Calculations on the (11-20) face of Pd3Te8 (R-3, #148) with r2SCAN yield an E_vac − EF of 4.8 eV.

With r2SCAN, we obtain for the (101) surface of Y4Ge2N (I4/mmm) an E_vac − EF of 2.5 eV.

With r2SCAN, we obtain for the (01-15) face of Sc4ZrO (R-3m, #166) an E_vac − EF of 3.4 eV.

With r2SCAN, we obtain for the (01-18) face of Sc3Mo4 (R-3m, #166) an E_vac − EF of 3.4 eV.